crystal & space group & system & functional & remark & formation energy [eV] \\
\hline
Ti2CN & R-3m & neutral O interstitial (O_i), 28-atom cell, μi = μi(pure element) & PBEsol & doubtful: it includes the strain energy of another functional's geometry & 2.56 \\
ordered Hf0.5Zr0.5N & P-3m1 & neutral Hf vacancy (V_Hf), 32-atom cell, μi = μi(pure element) & PBEsol & - & 4.50 \\
potassium hexafluorogermanate & P-3 & neutral K vacancy (V_K), 27-atom cell, μi = μi(pure element) & SevenNet-0+D3(BJ) (machine-learned potential) & - & 5.91 \\
TiMo6 & P-1 & neutral Mo vacancy (V_Mo) (next to 8 Mo), Ti-rich limit, 28-atom supercell & PBE & doubtful: it includes the strain energy of another functional's geometry & 3.23 \\
Ti2SiGe & Pmmm & neutral Si vacancy, 32-atom cell, from the pure elements & PET-OMat-S (machine-learned potential) & - & 1.78 \\
ordered InTe0.25Se0.5S0.25 & P3m1 & neutral Se-on-Te antisite (Se_Te) (site 2 of 2), 48-atom cell, μi = μi(pure element) & SevenNet-0 (machine-learned potential) & doubtful: it includes the strain energy of another functional's geometry & -0.71 \\
ordered HfSTe0.5Se0.5 & P3m1 & neutral S vacancy (V_S) (site 2 of 4), 36-atom cell, μi = μi(pure element) & SevenNet-l3i5 (machine-learned potential) & doubtful: it includes the strain energy of another functional's geometry & 3.57 \\
TiP-type hafnium phosphide & - & neutral P-on-Hf antisite (P_Hf), Hf-rich limit, 32-atom supercell & r2SCAN & - & 7.00 \\
zinc silicon nitride & R3m & neutral Zn vacancy (V_Zn), 28-atom cell, μi = μi(pure element) & PET-OMat-S+D3(BJ) (machine-learned potential) & - & 3.60 \\
ordered In0.5Ga0.5S0.5Se0.5 & P-6m2 & neutral Se-on-S antisite (Se_S), 32-atom cell, μi = μi(pure element) & MACE-MPA-0+D3(BJ) (machine-learned potential) & - & 0.12 \\
AgSn2 & Fm-3m & neutral Sn vacancy (V_Sn), Ag-rich limit, 24-atom supercell & PBEsol & doubtful: it includes the strain energy of another functional's geometry & 0.82 \\
hafnium ditelluride & P-3m1 & neutral Hf vacancy (V_Hf), Hf-rich limit, 27-atom supercell & PET-MAD-S 1.6 (machine-learned potential) & doubtful: it includes the strain energy of another functional's geometry & 4.64 \\
Sn2Si3Ge5 & Cm & neutral Si vacancy (site 1 of 2), 30-atom cell, from the pure elements & vdW-DF-C09 & doubtful: it includes the strain energy of another functional's geometry & 1.78 \\
Pb7S6Se & C2/m & neutral S interstitial, 28-atom cell, from the pure elements & LAK & doubtful: it includes the strain energy of another functional's geometry & 1.65 \\
fluorite-type purple plague & - & neutral Au vacancy (V_Au), Au-rich limit, 24-atom supercell & PET-OMat-S (machine-learned potential) & - & 2.71 \\
ordered Zn0.5Cd0.5CO3 & R-3 & neutral O vacancy (V_O), 40-atom cell, μi = μi(pure element) & MACE-MPA-0+D3(BJ) (machine-learned potential) & - & 4.80 \\